Calculated properties

## CaIn2P2 (P63/mmc)
RPBE results
E_form: -0.61 eV atom⁻¹